Simulation summary

At the r2SCAN level, Zr<sub>2</sub>Ta<sub>3</sub>Ge<sub>4</sub> [Pnma] shows a ρ of 10.78 g/cc, a formation energy with respect to competing phases of -52 meV/atom, an atomization energy per atom of 6.32 eV/atom and a density of states at the Fermi energy of 0.40 per eV per atom.
At the r2SCAN level, Nb2Se2S [P21/m] (remark: the magnetic order is undecided) shows a net spin moment of 0.02 μB/atom.
At the r2SCAN+U level, Fe<sub>2</sub>Ti<sub>2</sub>O<sub>7</sub> [C2/m] shows a rigidity modulus of 51 GPa and a tensile modulus of 138 GPa.
At the r2SCAN+U level, bonaccordite (Ni<sub>2</sub>FeO<sub>2</sub>(BO<sub>3</sub>)) shows a rigidity modulus of 83 GPa and a tensile modulus of 218 GPa.
At the r2SCAN level, Sc<sub>2</sub>ZnN [Cmcm] shows a ρ of 4.67 g/cc, a formation energy with respect to competing phases of 56 meV/atom, an atomization energy per atom of 4.82 eV/atom and a density of states at the Fermi energy of 0.44 per eV per atom.
According to the RPA on a reaction (on r2SCAN's orbitals), Sc4Rh7Ge6 [Im-3m] has a RPA energy released on N<sub>2</sub> uptake of 3.74 eV per molecule.
At the r2SCAN+U+rVV10 level, Y<sub>2</sub>W<sub>2</sub>O<sub>7</sub> [C2/m] shows a cell volume per atom of 12.3 Å³ per atom.
At the r2SCAN+U level, rock-salt nickelous oxide shows a net spin moment of 0.00 μB/atom.
According to the RPA on the volume (on r2SCAN's orbitals), NbNiH3 [Cmcm] has a RPA equilibrium volume of 7.19 Å³ per atom.
At the r2SCAN level, the (100) surface of Cr3GaN [P-4m2] shows an E<sub>surf</sub> of 1.45 J/m2.
At the diffusion Monte Carlo on cohesion (with LDA's fixed nodes) level, LiBeAsO<sub>4</sub> [R3] shows a DMC cohesive energy of 4.93 eV/atom.
According to r2SCAN+U, CaFeF<sub>5</sub> [P2<sub>1</sub>/c] has a maximum local magnetic moment of 4.03 μB, a μ_0M_s of 0.00 T and a magnetic energy difference ΔE = E<sub>other</sub> − E<sub>FM</sub> (lowest-energy other order) of -36 meV per magnetic atom.
At the the RPA on formation and cohesion (on r2SCAN's orbitals) level, spinel manganese(II) chromite shows an E<sub>coh</sub> (RPA) of 5.06 eV/atom.
According to r2SCAN, Hf<sub>2</sub>NbIn [Fm-3m] has a formation energy per atom of -0.09 eV/atom.
At the r2SCAN level, α-argentic fluoride shows a net spin moment of 0.00 μB/atom.
According to r2SCAN+U, BaCu2V2O8 [I-42d] has a formation energy per atom of -2.14 eV/atom.
According to an optimally tuned hybrid (PBE-based), rosiaite-type strontium metaantimonate has a tuned short-range Fock exchange fraction α of 26.9 % and a second central moment of the Wannier function used in the tuning procedure of 0.92 Å².
At the r2SCAN level, TiIrSi [Pnma] shows a cell volume per atom of 14.5 Å³ per atom.
According to r2SCAN, the Ti<sub>2</sub>Ge (0001) surface [P-62m] has an E<sub>surf</sub> of 2.04 J/m2.
At the AFQMC on cohesion (with the RPA's size correction) level, Ag<sub>3</sub>Cl<sub>2</sub>F [I4/mmm] shows an AFQMC atomization energy per atom of 2.84 eV/atom and a correlation fraction of the cohesive energy (E<sub>coh</sub>^corr/E<sub>coh</sub>) of 41 %.
According to r2SCAN, PuRhB<sub>4</sub> [Pbam] has a maximum local magnetic moment of 4.33 μB, a μ_0M_s of 0.00 T, a magnitude of the spin polarization at the Fermi level of 0.00 % and a magnetic energy difference ΔE = E<sub>other</sub> − E<sub>FM</sub> (lowest-energy other order) of -59.1 meV per magnetic atom.
According to r2SCAN, Ta5Ga3 [I4/mcm] has a net spin moment of 0.00 μB/atom.
At the r2SCAN level, the SrY<sub>2</sub>F<sub>8</sub> (11-1) surface [C2/m] shows an E<sub>surf</sub> of 0.58 J/m2.
According to r2SCAN, FeBeB [Pnma] has a theoretical E<sub>g</sub> of 0.00 eV.